First-principles data

Crystal  Symmetry  Case  Functional  Remark  Result
SnNbSr₂O₆  P4/mmm  -  MACE-MPA-0 (machine-learned potential)  -  volume per atom 13.8 Å^3/atom
Mn2SSe  P3m1  -  DFT-PBE  -  magnetic moment per atom 2.46 μ_B/atom
Al₅GaSb₆  Pm  sheared by +3.38% between the [010] and [100] axes  PET-OMAD-S (machine-learned potential)  -  energy difference ΔE with respect to the unstrained lattice 3.189 meV atom⁻¹; shear component of the stress tensor 1.046 GPa
SnMgS₂  P4/nmm  external pressure of 4 GPa  optB88-vdW  -  hole effective mass m_h* harmonically averaged over directions 0.784 m₀
NbCr  R-3m  -  DFT-PBEsol  -  ΔH_f 0.44 eV atom⁻¹
Zn₂CdS₂Se  P3m1  -  mBJ  -  hole effective mass m_h* harmonically averaged over directions 0.481 m₀
FeB-type titanium monosilicide  -  -  TPSS  -  electronic density of states near the Fermi level (within about 0.2 eV) 0.297 states/eV per atom
W2Mo2Se5Te3  P3m1  -3% uniaxial strain along [11-20]  rev-vdW-DF2  -  calculated electronic band gap 0.26 eV
rutile HfO2  P42/mnm  -  DFT-PBEsol  doubtful: it includes the strain energy of another functional's geometry  ΔE vs. fluorite phase -13.30 meV atom⁻¹
SnSiGe2  I-42d  -3% biaxial strain in the (001) plane, other dimensions held  DFT-PBEsol  -  energy difference ΔE with respect to the unstrained lattice 23.51 meV atom⁻¹; average in-plane normal stress (+ tensile, − compressive) -5.338 GPa
Ag₂RbCsF₆  P4/mmm  33% unlike-species pairs, P4/mmm ordering  WC  doubtful: it includes the strain energy of another functional's geometry  total energy with respect to the I422-ordered phase -0.461 meV atom⁻¹
TiGeO4  Pnc2  -  DFT-PBE  -  ε(0) 28.2
PtCoFe₆  P4/mmm  -  DFT-PBE  doubtful: it includes the strain energy of another functional's geometry  ΔH_f -0.05 eV atom⁻¹
AlTaO₄ (aluminum tantalate)  I4̄m2  -  GW (G₀W₀@PBEsol)  -  calculated smallest valence-to-conduction band gap at the same k-point 4.351 eV
MgHgZnS3  P3m1  -  MACE-MPA-0 (machine-learned potential)  -  bulk elastic modulus 56 GPa
IrCoGeSi  Pmn2₁  -  DFT-PBE  -  electronic density of states near the Fermi level (within about 0.2 eV) 0.684 states/eV per atom